Simulation summary

When Sn-doped polar orthorhombic HfO$_{2}$ (Pca2₁) with Sn on 18.8% of cation sites (stress-free, one quasi-random Hf26Sn6O64 cell, single domain, axis 1 the long one and 3 along the polarization as counted from fluorite) is calculated with r²SCAN+rVV10, the e33^clamped-ion is 0.56 C/m2, the relaxed-ion minus clamped-ion piezoelectric constant e33 is -2.97 C/m2 and the elastic constant C33 without internal-strain relaxation is 449 GPa.
When wurtzite AlN with Li on 12.5% of the cation sites and P on 12.5% of the cation sites (stress-free, one quasi-random Al36Li6P6N48 cell, single domain) is calculated with r²SCAN+rVV10, the e33^clamped-ion is -0.33 C/m2, the relaxed-ion minus clamped-ion piezoelectric constant e33 is 1.89 C/m2 and the elastic constant C33 without internal-strain relaxation is 460 GPa.
When Zn/Ti co-substituted wurtzite AlN with cation-site fractions of 16.7% Zn and 16.7% Ti ((0001) film at +1% biaxial strain, one quasi-random Al32Zn8Ti8N48 cell, single domain) is calculated with r²SCAN+rVV10, the e33^clamped-ion is -0.65 C/m2, the relaxed-ion minus clamped-ion piezoelectric constant e33 is 2.55 C/m2 and the elastic constant C33 without internal-strain relaxation is 405 GPa.
We ran r²SCAN+rVV10 on Mg/Zr co-substituted wurtzite AlN with cation-site fractions of 16.7% Mg and 16.7% Zr ((0001) film at +1% biaxial strain, one quasi-random Al32Mg8Zr8N48 cell, single domain) and found that its e33^clamped-ion is -0.41 C/m2, its relaxed-ion minus clamped-ion piezoelectric constant e33 is 3.10 C/m2 and its elastic constant C33 without internal-strain relaxation is 373 GPa.